Task: estimate the r2SCAN+rVV10 result for Hf2TcIn [P4/mmm].
Answer: W_ad on Mg(0001) (r²SCAN+rVV10) 1.73 J/m^2

Task: estimate the r2SCAN+rVV10 result for La2Ir2Si [C2/c].
Answer: W_ad on Mg(0001) (r²SCAN+rVV10) 1.76 J/m^2

Task: estimate the r2SCAN+rVV10 result for Sr3MgO [Pm-3m].
Answer: W_ad on Mg(0001) (r²SCAN+rVV10) 1.02 J/m^2 and adhesion-to-cohesion ratio for contact with magnesium (0001) at the r²SCAN-rVV10 level 0.717